First-principles data

LiAuSn (space group P63/mmc), r2SCAN structure | r2SCAN + Boltzmann transport with a constant mean free path (remark: this method missed its lab check) | ordinary weak-field Hall coefficient at 295 K (negative if electron-like) (field along a): 0.837 ×10⁻¹⁰ m³/C | ordinary weak-field Hall coefficient at 295 K (negative if electron-like) (field along c): 4.46 ×10⁻¹⁰ m³/C | ordinary weak-field Hall coefficient at 295 K (negative if electron-like) (averaged over directions): 2.04 ×10⁻¹⁰ m³/C
the reaction W((CH3)3CN)2* + O* → W(CH3C(CH2)(CH3)N)((CH3)3CN)* + OH* on W(110) | harmonic transition-state theory on RPBE//rev-vdW-DF2 (remark: a ligand is bound by another atom than usual) | log10 of the backward rate constant in s⁻¹ (300 °C, per site at unit coverages): 5.6
bare Co(0001) versus methylated amorphous SiO₂ (SiOCH model) with 2.8 Si-CH₃ per nm² and 1.4 OH per nm², initial uptake of bis(ethylcyclopentadienyl)ruthenium after the inhibitor bis(dimethylamino)dimethylsilane (100 Pa; a layer with a one-molecule gap in each cell wherever it stays, which leaves Co(0001) and SiOCH with none), precursor at 10 Pa | transition-state theory on rev-vdW-DF2//r2SCAN+rVV10 (no better than guessing on published processes) (remark: this method missed its lab check on sticking probabilities; first steps on ideal surfaces, not a film's selectivity; one patch of a glass that a learned potential made; the limits are for a further step that takes 1 s or no time; the slab may have a lower form; this approach missed its lab check on selectivity; uptake on Co(0001) may be too high; uptake on SiOCH may be too high) | lower limit of log10 of the uptake rate on Co(0001) over that on SiOCH (150 °C): 18.7 | upper limit of log10 of the uptake rate on Co(0001) over that on SiOCH (150 °C): 21.6
CoCp(CO)2 adsorbed on α-cristobalite SiO2(101) with 2.4 OSiMe3 and 2.4 OH per nm², coverage 0.61 per nm², intact | ωB97M-V//r2SCAN+rVV10 (remark: not checked against measurements; one of several forms of this termination) | adsorption energy (negative if bound): -0.66 eV
Mo3Si (space group Pm-3n), O migration by the interstitial mechanism, under 1 bar each of H2O and H2, as if the solution stayed dilute and no compound formed | RPBE + harmonic transition-state theory on rescaled r2SCAN geometries and vibrations (remark: not checked against measurements) | log10 of the permeability in atoms/(m s) (100 °C): -32.6 | log10 of the permeability in atoms/(m s) (400 °C): -8.9 | log10 of the permeability in atoms/(m s) (800 °C): 2.2
scandium-doped wurtzite GaN (50% of cation sites) with dopants filling consecutive basal planes in turn, stress-free, Ga24Sc24N48 cell, lowest unconstrained path found for polarization reversal in 48 formula units | HSE06 on r2SCAN+rVV10 geometries (remark: not checked against measurements) | switching barrier: 69.4 meV per formula unit
ordered Si₀.₅Ge₀.₅ (space group F4̄3m, #216), germanium recoil atom, bonded to 4 Si, 144-atom cell at 0 K, kicked along [0.17 -1 0.01], 48° from pointing at a bonded neighbour, on a line that passes 1.6 Å from the Si atom 4.3 Å ahead, one trajectory after a recoil of 18.8 eV | r2SCAN molecular dynamics | kinetic energy of the struck atom (at 6.12 fs): 17.69 eV | kinetic energy of the struck atom (at 7.76 fs): 17.09 eV | kinetic energy of the struck atom (at 12.87 fs): 14.91 eV | kinetic energy of the struck atom (at 18.37 fs): 12.90 eV | kinetic energy of the struck atom (at 26.3 fs): 11.11 eV | kinetic energy of the struck atom (at 39.11 fs): 9.67 eV
NiAl(110) slab, initially bare, with I surface coverage of 13.0 atoms per square nanometre, removal of one surface atom as AlI3(g), 0.92 nm² cell | rev-vdW-DF2//r2SCAN+rVV10 (remark: not checked against measurements; a rebuilt layer, which a real surface needn't reach; an upper bound) | removal energy (at the easiest site found, with any ligands taken from the surface): -0.37 eV
chlorine substituting for oxygen in amorphous InGaZnO₄ generated with a cooling rate of 270 K/ps, at an O site originally bonded to Ga at 1.83 Å, Zn at 2.02 Å, In at 2.14 Å, In at 2.21 Å, Fermi level at the conduction band minimum, against ½Cl2 and ½O2 | HSE06 (relaxed in HSE06) (remark: a learned potential made the glass; not checked against measurements; one site in one model) | formation energy (charge +1): 2.99 eV
amorphous ternary oxide containing gallium and zinc in a mole ratio of 2 to 1, Zn atom (bonded to 3 O at 1.84 to 1.90 Å), defect-free, quenched sample 2 | HSE06 on r2SCAN geometries (remark: such values missed their lab check; a learned potential made the glass) | quadrupole coupling C_Q of ⁶⁷Zn: 61.8 MHz
initially bare AlN(10-10), after adsorbing 13.0 Cl per nm², reaction 1/2 Cl2(g) → Cl(surface), 0.93 nm² cell | RPBE//r2SCAN+rVV10 (remark: not checked against measurements; a rebuilt layer, which a real surface needn't reach) | mean reaction energy (from zero up to this coverage): -0.90 eV | mean reaction energy (from 8.6 per nm² up to this coverage): -0.38 eV
Al (aluminium) (space group Fm3̄m, #225), Hᵢ center, most stable site, H next to 4 Al | r²SCAN | shortest H-Al distance: 1.85 Å | distance of H from the nearest ideal Al site: 1.73 Å
TiO₂ (rutile), (001) film at +3% biaxial strain, space group I-4, the ideal rutile cell's axes a ≤ b | PBEsol on r2SCAN+rVV10 geometries (remark: not checked against measurements) | mean Born effective charge of Ti along a: 5.54 e | mean Born effective charge of Ti along b: 5.54 e | mean Born effective charge of Ti along c: 7.50 e | mean Born effective charge of O along a: -2.77 e | mean Born effective charge of O along b: -2.77 e | mean Born effective charge of O along c: -3.75 e
(0001) face of beta-Si₃N₄ bearing 6.0 NH₂ and 6.0 NH species per square nanometre, surface N atom (bonded to 2 H and Si, and to Ga of the adsorbate; donating an H bond to N; level with the adsorbate-free surface's top heavy atom) beside the adsorbed product of the step N-H* + GaEt3 → N-GaEt2* + C2H6, coverage 0.67 per nm² | PBEsol ΔSCF on r2SCAN+rVV10 geometries (remark: its lab check passed, but had no case like this; the product may have lower forms) | core-level N 1s binding energy (from the vacuum level of the adsorbate-free surface, calibrated to one measured line): 402.75 eV | core-level N 1s binding-energy shift (relative to the substrate's own line): 2.20 eV
wurtzite-structure Zn₀.₆₇Mg₀.₃₃O with 2.08% cation-site occupancy by tin and 2.08% charge-compensating metal-site vacancies, stress-free, one quasi-random Zn30Mg16SnO48 cell, lowest unconstrained path found for polarization reversal in 48 formula units | HSE06 on r2SCAN+rVV10 geometries (remark: not checked against measurements) | switching barrier: 34.8 meV per formula unit
amorphous mixed oxide of indium, gallium and zinc in the atomic proportions 4:2:3, O atom (bonded to 2 In and 2 Zn; 2.62 Å from the defect) at an O vacancy holding one H (charge -1; as H on metal; the missing O was bonded to 3 In and 1 Zn; nearest metals In at 1.9 Å, In at 2.2 Å, In at 2.2 Å, In at 2.4 Å and Zn at 2.9 Å) | LAK on r2SCAN geometries (remark: such values missed their lab check; a learned potential made the glass; it may ionize in a larger cell; metals trap two of the electrons, and in HSE06 such forms are almost never as stable as charge +1) | quadrupole coupling C_Q of ¹⁷O: 2.69 MHz
Cl-covered Si(111), reaction GeH4(g) + Cl* → GeH3* + HCl(g) (exchange with a surface group; the two bonds swap partners) at a surface Si atom, 1.15 nm² cell | r2SCAN+rVV10 | length of the new Ge-Si bond in the product: 2.42 Å
hydrogenated amorphous silicon carbide (SiC:H) with 42% H (modelled as Si40C44H60), reaction Si-C + H2O → Si-OH + H-C of one molecule with one Si-C bond, at one 1.9 Å bond picked as typical, with the attacked Si bonded to 4 C, and the leaving C to 2 H and 2 Si at angles of 106°, 108° and 109° to the bond | r2SCAN on r2SCAN+rVV10 geometries (remark: the same calculation in r2SCAN+rVV10 missed its lab check on reaction energies; the glass is a bond-switching model) | reaction energy (from the free gas and the empty glass, negative if favourable): 1.02 eV
CoSi (space group P213), free-standing 0.44 nm thick (100) film, 8 atomic layers, both faces Co/Si-terminated and cut 0.87 Å above the next Co/Si layer | PBEsol on rescaled r2SCAN geometries (remark: the relaxation wasn't fully converged; functionals differ widely on its moments) | largest atomic magnetic moment: 0.00 μB
dissociation of gaseous ZrF into Zr and F atoms | PBE0-D3(BJ)//ωB97X-D3(BJ) (remark: not checked against measurements; a ground state's spin is unsure; an atom's spin-orbit lowering may be too small) | bond dissociation energy at 0 K: 6.28 eV
Si₂₈B₂₄N₅₄C₈H₁₀ model of amorphous SiBCN with 8 at.% hydrogen, one CO2 molecule, at one cell's bottleneck, in a ring of 5 Si, 4 B, 1 C and 8 N atoms, centred 1.32 Å from the nearest atom of the undisturbed glass, closest contact O to H 2.04 Å | r2SCAN+rVV10 (remark: not checked against measurements; the glass is a bond-switching model; for the intact gas, which may also react with the glass) | barrier to permeation (highest point of the easiest path through the glass, relative to the free gas): 0.73 eV | barrier to diffusion (highest point of the easiest path through the glass, relative to the lowest site): 1.29 eV | zero-point correction to the barrier to permeation: 0.03 eV
gas-phase reaction CoCp2 → Co + [CH]1[CH][CH][CH]([CH]2[CH][CH][CH][CH]2)[CH]1 | PBE0-D3(BJ) (remark: not checked against measurements; a ground state's spin is unsure) | reaction enthalpy at 298 K: 397.5 kJ/mol | reaction entropy at 298 K and 1 bar: 154 J/(mol K)
TaC (tantalum monocarbide) (space group Fm3̄m, #225), migration of the chlorine interstitial, at rest Cl takes a site of C and pushes that atom out, under 1 bar of Cl2, as if the solution stayed dilute and no compound formed | r2SCAN+rVV10 + harmonic transition-state theory on rescaled r2SCAN geometries and vibrations (remark: not checked against measurements; the small cell strains the interstitial, raising its energy; the small cell strains the saddle, raising its energy; a lower path may have been missed) | log10 of the permeability in atoms/(m s) (100 °C): -140.2 | log10 of the permeability in atoms/(m s) (400 °C): -69.9 | log10 of the permeability in atoms/(m s) (800 °C): -37.3
rutile TiO2 with 1 Hf for Ti in 8 formula units, (110) film clamped to the lattice of RuO2, space group P1, the ideal rutile cell's axes a ≤ b | PBEsol (remark: the same calculation in PBEsol on the r2SCAN+rVV10 structure missed its lab check; for one orientation of the dopants) | optical permittivity along a: 7.04 | optical permittivity along b: 7.05 | optical permittivity along c: 8.00